First-principles data

Compound  Space group  Case  experimental value  Method  Remark  Magnetic moment [μB/atom]
hexagonal close-packed Ni  -  -  Ni (Fm-3m): saturation moment per atom 0.616 μB (near 0 K)  WC+SOC  -  0.64
o-LiMnO2  -  +0.5% biaxial strain in the (010) plane  -  DFT-PBEsol  -  0.00
europium strontium titanium oxide EuSrTi2O6  I-42m  +1% biaxial strain in the (100) plane  -  DFT-PBEsol  -  0.68
intermetallic Nb2RuCo3  P63/mmc  -  -  DFT (r2SCAN)  -  0.75
MnPd2Sb  P4/mmm  spins ferromagnetic  MnPd2Sb (phase not stated): saturation moment per atom 1.1 μB  DFT-PBE  -  1.04
intermetallic RhCo  R-3m  -  -  DFT-PBE  -  1.19
intermetallic CoPt  Pm-3m  -  CoPt (tetragonal, P4/mmm): saturation moment per atom 1.18 μB (low temperature)  DFT-PBEsol  -  1.16
cobalt nickel titanium oxide CoNiTi2O6  R3  +3.6% uniaxial strain along [0001]  -  DFT-PBEsol  not the ground state  0.50